Computed values

| compound | symmetry | method | mean atomic volume [Å3/atom] |
|---|---|---|---|
| UCa2Na3Se6 | C2/m | r2SCAN+rVV10 | 25.5 |